DFT results

## tetragonal scheelite BiVO4 (I41/a, tetragonal), biaxial ε∥ = +3%, (110) plane
PBEsol results
calculated band gap: 2.2 eV

## Sc2CoAg (P4/mmm)
PET-OMat-S (machine-learned potential) results
remark: doubtful: it relaxed to a cell whose proportions differ from the given one's by over 8%
shear modulus (Hill average): 37.21 GPa
Young's modulus (Hill average): 97.12 GPa
elastic constant C11: 138.9 GPa
elastic constant C12: 51.07 GPa
elastic constant C13: 63.73 GPa
elastic constant C33: 113.3 GPa

## La2SbTe (R3m, rhombohedral)
PET-MAD-S 1.6 (machine-learned potential) results
remark: without LO-TO splitting
highest zone-center phonon frequency: 138 cm⁻¹

## Nb3Mo2WB6 (C2, monoclinic)
PBEsol results
remark: without LO-TO splitting
highest zone-center phonon frequency: 691 cm⁻¹

## B20 CoSi (P213, cubic), under uniaxial strain of +3% in the [111] direction, other dimensions fixed
r2SCAN results
lowest optical phonon at the zone centre (negative if imaginary): 184.4 cm⁻¹

## IrPtSn4 (P4/mmm, tetragonal)
HSEsol+SOC results
calculated band gap: 0.0 eV

## In5P2AsSb2 (I-4m2, tetragonal)
GAM results
shear modulus (Hill average): 24.77 GPa
Young's modulus (Hill average): 61.67 GPa
elastic constant C11: 77.18 GPa
elastic constant C12: 15.65 GPa
elastic constant C13: 28.58 GPa
elastic constant C33: 62.67 GPa

## K2Na2SeTe (P4mm, tetragonal)
LDA results
mean electron effective mass: 0.22 electron masses